Simulation summary

* TiNb₂AlC₂ (titanium niobium aluminum carbide) [P6₃/mmc], in the unit cell of TiMo₂AlC₂: HSE06 elastic stiffness c33 477.1 GPa, elastic stiffness c44 202.2 GPa, polycrystalline Poisson's ratio ν (Hill average) 0.235, polycrystalline longitudinal sound velocity 9.049 km s⁻¹, v_t (polycrystal) 5.322 km s⁻¹, Debye temperature derived from elastic moduli 769.9 K